DFT results

Task: estimate the PET-OMat-S (machine-learned potential) result for Ba₂HgCuO₄ in P4/mmm (+0.8% (100) biaxial strain).
Answer: strain energy E_s 0.879 meV atom⁻¹ and half-trace of the in-plane stress tensor (compression negative) 0.943 GPa

Task: estimate the PET-OMat-S (machine-learned potential) result for InSn₅ in F222 (+1% (001) biaxial strain).
Answer: strain energy E_s 1.205 meV atom⁻¹ and half-trace of the in-plane stress tensor (compression negative) 0.674 GPa